Compound & Functional & Remark & Result \\
\hline
largely disordered Zr3Cu on amorphous ZrO2 & r2SCAN with HSE06 band edges & a learned potential made the glass; doubtful & p-type barrier height 4.243 eV \\
cubic Pt(111) on monoclinic Te$_2$O$_5$(001) & r2SCAN+rVV10 & this method failed a lab check: work of separation & work of interfacial separation 1.09 J m⁻² \\
ZrSi deposited on InP(100) & r²SCAN & - & areal energy density of the interface 0.26 J m⁻² \\
P63/mmc Cr2AlC(0001) on Pnma YScO3(110) & r2SCAN+rVV10 & - & minimum interfacial distance 1.99 Å; dipole potential step across the interface 2.65 eV \\
orthorhombic FeAs$_2$(001) grown on cubic CdTe(110) & r2SCAN+rVV10 with HSE06 band edges & - & VBO (FeAs$_2$ − CdTe) 0.38 eV; CBO (FeAs$_2$ − CdTe) 0.41 eV \\
Cr deposited on AlAs(110) & r²SCAN & - & areal energy density of the interface 1.83 J m⁻² \\
LaRu$_2$ deposited on GaN(000-1) & r2SCAN with HSE06 band edges & this method failed its lab check & n-type barrier height 1.89 eV; p-type barrier height 1.27 eV \\
In0.1875Ga0.8125P/In0.25Al0.75P on Al0.6875Ga0.3125P(001) & HSE06 + SOC & - & CBO (In$_{0.25}$Al$_{0.75}$P − In$_{0.1875}$Ga$_{0.8125}$P) -0.439 eV; VBO (In$_{0.1875}$Ga$_{0.8125}$P − In$_{0.25}$Al$_{0.75}$P) 0.379 eV; computed energy gap of In$_{0.1875}$Ga$_{0.8125}$P 2.112 eV; computed energy gap of In$_{0.25}$Al$_{0.75}$P 2.051 eV \\
cubic Y$_3$Al$_5$O$_{12}$(110) grown on cubic PbS(110) & r2SCAN+rVV10 with HSE06 band edges & - & VBO (Y$_3$Al$_5$O$_{12}$ − PbS) -3.07 eV \\
monolayer PdSe$_2$ supported on VS$_2$ & r2SCAN+rVV10 with HSE06 band edges & this method failed a lab check: a barrier's change between two contacts, against spectra & n-type barrier height 1.62 eV; p-type barrier height 0.625 eV \\
SiO$_2$(100) [I-42d] on tetragonal TiAl(101) & r2SCAN+rVV10 & an idealized interface; this method failed its lab check & inverse interface capacitance 1/C$_i$ (ions relaxed) -2.4 m²/F; relaxed-ion EOT penalty -0.8 Å \\
crystalline Mo$_3$NbN$_4$/amorphous Al$_2$O$_3$ stack & r²SCAN & a learned potential made the glass & work function of the separated electrode 3.519 eV; unrelaxed interfacial separation energy per unit area 1.489 J m⁻² \\